Calculated properties

| crystal | case | functional | remark | total energy relative to the ferroelectric orthorhombic phase (Pca21) [meV per formula unit] |
|---|---|---|---|---|
| non-polar orthorhombic HfO$_{2}$ (space group Pbcn) co-doped with 12.5 cat.% Sc and 6.25 cat.% W | no applied stress, one SQS realization with cell contents Hf$_{26}$Sc$_{4}$W$_{2}$O$_{64}$ | HSE06 on r2SCAN+rVV10 geometries | not checked against measurements | -36.3 |
| antipolar orthorhombic (Pbca) ZrO2 with La on 6.25% of the cation sites and W on 3.12% of the cation sites | stress-free, one quasi-random Zr29La2WO64 cell | DFT-PBEsol | not checked against measurements | -11.9 |
| Na-doped antipolar orthorhombic Pbca Hf$_{0.5}$Zr$_{0.5}$O$_{2}$ with 6.25% Na on the cation sites and 4.69% charge-compensating O vacancies on the O sites | no applied stress, one SQS realization with cell contents Hf$_{15}$Zr$_{15}$Na$_{2}$O$_{61}$ | r2SCAN+rVV10 | not checked against measurements | -26.9 |
| (La, W)-codoped t-ZrO$_{2}$ (P42/nmc) with dopants on 12.5% and 6.25% of cation sites, respectively | no applied stress, one SQS realization with cell contents Zr$_{26}$La$_{4}$W$_{2}$O$_{64}$ | r2SCAN+rVV10 | this method missed its lab check; the tetragonal cell is distorted, and is tetragonal only on average | -35.8 |
| (Ge, Sn)-codoped t-ZrO$_{2}$ (P42/nmc) with dopants on 6.25% and 6.25% of cation sites, respectively | no applied stress, one SQS realization with cell contents Zr$_{28}$Ge$_{2}$Sn$_{2}$O$_{64}$ | r2SCAN+rVV10 | this method missed its lab check | -23.1 |
| tetragonal (P42/nmc) Hf$_{0.5}$Zr$_{0.5}$O$_{2}$:Li with Li at a cation-site fraction of 6.25% and compensating V_O at an O-site fraction of 4.69% | no applied stress, one SQS realization with cell contents Hf$_{15}$Zr$_{15}$Li$_{2}$O$_{61}$ | DFT-PBEsol | the same calculation in r2SCAN+rVV10 missed its lab check; the polar phase is strongly distorted; the tetragonal cell is distorted, and is tetragonal only on average; nearer to cubic than to tetragonal | -30.6 |
| nonpolar orthorhombic HfO$_{2}$ (space group Pbcn) with Mg substituting 3.12% of the cations, 1.56% of the O sites vacant for charge compensation and a further 1.56% of the O sites vacant without compensation | no applied stress, one SQS realization with cell contents Hf$_{31}$MgO$_{62}$ | DFT-PBEsol | not checked against measurements | 84.5 |
| tetragonal (P42/nmc) Hf0.75Zr0.25O2 with La on 6.25% of the cation sites and compensating vacancies on 1.56% of the O sites | stress-free, one quasi-random Hf23Zr7La2O63 cell | r2SCAN+rVV10 | this method missed its lab check; the tetragonal cell is distorted, and is tetragonal only on average | 29.6 |
| monoclinic (P21/c) HfO2 with Si on 3.12% of the cation sites and Ti on 3.12% of the cation sites | stress-free, one quasi-random Hf30SiTiO64 cell | HSE06 on r2SCAN+rVV10 geometries | not checked against measurements | -69.0 |
| monoclinic P21/c HfO$_{2}$ co-doped with Sr (3.12%) and Ta (6.25%) on the cation sublattice | no applied stress, one SQS realization with cell contents Hf$_{29}$Ta$_{2}$SrO$_{64}$ | DFT-r2SCAN | not checked against measurements | -54.6 |
| nonpolar Pbcn phase of HfO$_{2}$ with 3.12% of the cations replaced by La, 3.12% by Y and 1.56% of the O atoms removed for charge neutrality | no applied stress, one SQS realization with cell contents Hf$_{30}$LaYO$_{63}$ | r2SCAN+rVV10 | not checked against measurements | 78.7 |
| tetragonal (P42/nmc) HfO2 with Sc on 6.25% of the cation sites and H on 3.12% of the anion sites | stress-free, one quasi-random Hf30Sc2O62H2 cell | DFT-r2SCAN | the same calculation in r2SCAN+rVV10 missed its lab check | 70.8 |
| non-polar orthorhombic (Pbcn) Hf0.5Zr0.5O2 with Mg on 3.12% of the cation sites and W on 3.12% of the cation sites | stress-free, one quasi-random Hf15Zr15MgWO64 cell | DFT-r2SCAN | not checked against measurements | 25.8 |
| Al/H co-doped o-HfO$_{2}$ (nonpolar Pbcn, Al on 6.25% of cation sites, H on 3.12% of anion sites) | no applied stress, one SQS realization with cell contents Hf$_{30}$Al$_{2}$O$_{62}$H$_{2}$ | r2SCAN+rVV10 | not checked against measurements | 60.0 |
| non-polar orthorhombic Hf$_{0.5}$Zr$_{0.5}$O$_{2}$ (space group Pbcn) co-doped with 6.25 cat.% Zn and 6.25 cat.% W | no applied stress, one SQS realization with cell contents Hf$_{14}$Zr$_{14}$Zn$_{2}$W$_{2}$O$_{64}$ | DFT-r2SCAN | not checked against measurements | 18.3 |
| tetragonal (P42/nmc) HfO2 with Gd on 6.25% of the cation sites and F on 3.12% of the anion sites | stress-free, one quasi-random Hf30Gd2O62F2 cell | DFT-r2SCAN | the same calculation in r2SCAN+rVV10 missed its lab check | 68.0 |
| (Si, Ti)-codoped t-ZrO$_{2}$ (P42/nmc) with dopants on 3.12% and 3.12% of cation sites, respectively | no applied stress, one SQS realization with cell contents Zr$_{30}$SiTiO$_{64}$ | HSE06 on r2SCAN+rVV10 geometries | the same calculation in r2SCAN+rVV10 missed its lab check; the polar phase is strongly distorted | -8.9 |
| La,P co-doped antipolar orthorhombic Pbca HfO$_{2}$ with 3.12% La and 3.12% P on the cation sites | no applied stress, one SQS realization with cell contents Hf$_{30}$LaPO$_{64}$ | DFT (LDA) | not checked against measurements | 4.2 |
| tetragonal (P42/nmc) Hf$_{0.5}$Zr$_{0.5}$O$_{2}$:Pr with Pr at a cation-site fraction of 18.8% and compensating V_O at an O-site fraction of 4.69% | no applied stress, one SQS realization with cell contents Hf$_{13}$Zr$_{13}$Pr$_{6}$O$_{61}$ | DFT-r2SCAN | the same calculation in r2SCAN+rVV10 missed its lab check; the polar phase is strongly distorted; the tetragonal cell is distorted, and is tetragonal only on average; nearer to cubic than to tetragonal | -50.2 |
| non-polar orthorhombic (Pbcn) HfO2 with Sr on 6.25% of the cation sites and compensating vacancies on 3.12% of the O sites, with the dopants filling adjacent cation planes in turn, normal to the polar phase's c axis | fully relaxed Hf$_{30}$Sr$_{2}$O$_{62}$ supercell | DFT-r2SCAN | not checked against measurements | 46.4 |
| antipolar orthorhombic (Pbca) HfO2 with Y on 12.5% of the cation sites and compensating vacancies on 3.12% of the O sites, with the dopants clustered on neighbouring sites | fully relaxed Hf$_{28}$Y$_{4}$O$_{62}$ supercell | DFT (LDA) | not checked against measurements | -11.3 |
| non-polar orthorhombic Hf$_{0.5}$Zr$_{0.5}$O$_{2}$ (space group Pbcn) co-doped with 6.25 cat.% Mg and 6.25 cat.% W | no applied stress, one SQS realization with cell contents Hf$_{14}$Zr$_{14}$Mg$_{2}$W$_{2}$O$_{64}$ | DFT-r2SCAN | not checked against measurements | 14.9 |
| tetragonal (P42/nmc) Hf$_{0.75}$Zr$_{0.25}$O$_{2}$:Sr with Sr at a cation-site fraction of 3.12% and compensating V_O at an O-site fraction of 1.56% | no applied stress, one SQS realization with cell contents Hf$_{23}$Zr$_{8}$SrO$_{63}$ | r2SCAN+rVV10 | this method missed its lab check; the tetragonal cell is distorted, and is tetragonal only on average | 32.5 |
| monoclinic (P21/c) HfO2 with Y on 3.12% of the cation sites and V on 3.12% of the cation sites | stress-free, one quasi-random Hf30YVO64 cell | HSE06 on r2SCAN+rVV10 geometries | not checked against measurements | -56.7 |
| tetragonal Hf$_{0.75}$Zr$_{0.25}$O$_{2}$ in P42/nmc with non-compensating O vacancies at 6.25% of the O sites | no applied stress, one SQS realization with cell contents Hf$_{24}$Zr$_{8}$O$_{60}$ | DFT-r2SCAN | the same calculation in r2SCAN+rVV10 missed its lab check; the tetragonal cell has distorted in this method | 49.0 |
| monoclinic (P21/c) Hf0.5Zr0.5O2 with Al on 6.25% of the cation sites and Cl on 3.12% of the anion sites | stress-free, one quasi-random Hf15Zr15Al2O62Cl2 cell | HSE06 on r2SCAN+rVV10 geometries | not checked against measurements | -60.6 |
| monoclinic P21/c HfO$_{2}$ co-doped with Si (3.12%) and Sn (3.12%) on the cation sublattice | no applied stress, one SQS realization with cell contents Hf$_{30}$SiSnO$_{64}$ | DFT-PBEsol | not checked against measurements | -55.2 |
| monoclinic ZrO$_{2}$ of space group P21/c doped with Y at a 3.12% cation-site fraction and Cl at a 1.56% anion-site fraction | no applied stress, one SQS realization with cell contents Zr$_{31}$YO$_{63}$Cl | HSE06 on r2SCAN+rVV10 geometries | not checked against measurements | -62.7 |
| O-deficient, Pr-doped monoclinic HfO$_{2}$ (P21/c), 6.25% of cation sites holding Pr and 1.56% of O sites empty for charge neutrality | no applied stress, one SQS realization with cell contents Hf$_{30}$Pr$_{2}$O$_{63}$ | DFT (LDA) | not checked against measurements | -24.3 |
| non-polar orthorhombic (Pbcn) HfO2 with Ba on 3.12% of the cation sites and W on 3.12% of the cation sites | stress-free, one quasi-random Hf30BaWO64 cell | DFT-r2SCAN | not checked against measurements | -10.7 |
| (Ga, V)-codoped t-ZrO$_{2}$ (P42/nmc) with dopants on 3.12% and 3.12% of cation sites, respectively | no applied stress, one SQS realization with cell contents Zr$_{30}$GaVO$_{64}$ | r2SCAN+rVV10 | this method missed its lab check | -9.2 |
| tetragonal (P42/nmc) Hf0.5Zr0.5O2 with Sc on 12.5% of the cation sites and W on 6.25% of the cation sites | stress-free, one quasi-random Hf13Zr13Sc4W2O64 cell | DFT-PBEsol | the same calculation in r2SCAN+rVV10 missed its lab check; the tetragonal cell is distorted, and is tetragonal only on average | 14.7 |